First-principles data

* hexagonal NbSe₂ (0001)/6H SiC (0001)B junction: r2SCAN+rVV10 shortest distance across 2.32 Å, interface dipole 0.77 eV